DFT results

We ran DFT-PBEsol on Pt substituting for Ir (site 2 of 3) in Ru3Ir [P3m1] (11.1% Pt) (remark: doubtful: the k-mesh, or the interpolation on it, may be too coarse) and found that its mean density of states in a window of roughly ±0.4 eV centred on E_F is 0.820 states/eV per atom. When the Al12V (001) surface [Im-3] (d_slab = 7.5 Å) is calculated with PBEsol+DMFT, the largest persistent d-electron local moment in the paramagnet is 0.903 μ_B, the largest instantaneous d-shell magnetic moment is 2.124 μ_B and the mass enhancement m*/m is 1.364. We ran DFT (r2SCAN) on Pt substituting for Ni (PtNi) in Sn4AgNi2 [R-3m] (1 out of 8) and found that its substitution energy E_sub is -0.8 eV. We ran DFT-PBEsol on Pt substituting for Sc in Sc2C [P-3m1] (1 in 18) and found that its mean density of states in a window of roughly ±0.4 eV centred on E_F is 0.715 states/eV per atom. When the Sn2CaTe3 (001) surface [Immm] (d_slab = 13.4 Å) is calculated with hybrid DFT (HSE06), the VBM depth below vacuum is 4.9 eV. When a neutral native O interstitial (O_i) in BiCu6O8 [Fm-3m] (30-atom cell, chemical potentials of the pure elements) is calculated with DFT (r2SCAN), the E_form is 0.7 eV. When Fe substituting for Ta (FeTa) in PtTaS2Se2 [P3m1] (1 out of 4) is calculated with vdW-DF3-opt2, the mean density of states in a window of roughly ±0.4 eV centred on E_F is 0.243 states/eV per atom. We ran hybrid DFT (HSE06) on a neutral Ta vacancy in TiTaAl4 [I-4m2] (24-atom cell, from the pure elements) (remark: doubtful: it includes the strain energy of another functional's geometry) and found that its E_form is 1.0 eV.